r²SCAN+U+rVV10 gives Cu(NO3)2 (Pmc21) a magnetic moment per atom of 0.00 μB per atom.
r2SCAN predicts that Cu4S3 (P-3m1) has a B0 of 93 GPa.
r2SCAN gives GaSi6P (R3m) a formation energy per atom of -0.03 eV atom⁻¹.
r2SCAN gives Pb2U3O11 (Cm) a cell volume per atom of 16.2 Å³ per atom.
r2SCAN gives Li2Sn3Br8(20-1) (C2/m) (remark: perhaps lowered by a distortion) a surface energy γ of 0.06 J m⁻².
r²SCAN+D4 gives Ta9S (Amm2) a rigidity modulus of 76 GPa and an E-modulus of 202 GPa.
HSEsol gives SrAlBO4 (I-4) a formation energy per atom of -3.05 eV atom⁻¹.
r2SCAN gives Nb2GaGe2Si (Pmma) a rigidity modulus of 54 GPa and an E-modulus of 144 GPa.
HSE06 gives Si12B4C15 (I-43m) a formation energy per atom of -0.16 eV atom⁻¹.
r²SCAN+rVV10 predicts that PbTe2 (Pnnm) has a weighted surface energy of the Wulff shape of 0.28 J m⁻², an area fraction of the dominant facet family in the Wulff shape of 37 %, a flatness of the equilibrium crystal shape of 1.04, an elongation of the crystal's equilibrium form of 1.13, a particle sphericity from the Wulff construction of 0.91 and a formation energy of a 5 nm nanoparticle of -0.130 eV atom⁻¹.
r2SCAN predicts that NiCu2Be2(001) (I4/mmm) (remark: on (001), next to Cu) has a DFT-r2SCAN reaction barrier for H2 dissociation starting from the free molecule and clean surface of 0.41 eV and a r²SCAN transition state energy for dissociative chemisorption of H2 of 0.41 eV.
r2SCAN gives V4Zn2C3 (P-3m1) a cell volume per atom of 10.9 Å³ per atom.